DFT results

In3AlP3As (space group P3m1), -2.25% biaxial strain in the (0001) plane by r2SCAN meta-GGA → volume 24.2 Å³ per atom
Hf3Zr3CoSb2 (space group P-62m) by PET-OMat-S (machine-learned potential) → volume 21.1 Å³ per atom
Cu₆AuSn (space group P6̄m2) by r2SCAN meta-GGA → volume 13.5 Å³ per atom
Pb4SSe2Te (space group F222) by r2SCAN meta-GGA → volume 30.3 Å³ per atom